Calculated properties

When Mg2 Se1 Te1 [I-42d, #122] (+2.4% isotropic strain within the (001) plane) is calculated with HSE06+BSE, the refractive index at 589 nm including excitonic effects is 2.589. We ran PBEsol on Al1 As2 Ga3 P2 [Pmm2, #25] (at a pressure of 1 GPa) (remark: without LO-TO splitting) and found that its highest phonon wavenumber at q = 0 (without LO–TO splitting) is 425 cm^-1. When Al4 Ni2 Ta1 Ti1 [Pmm2, #25] (uniaxial strain ε = -2% along [001]) is calculated with HSE06, the computed band gap is 0.00 eV. When In1 N1 Sr1 [P4/nmm, #129] is calculated with LDA, the min. optical phonon freq. at Γ (imag. as negative) is 91.96 cm^-1.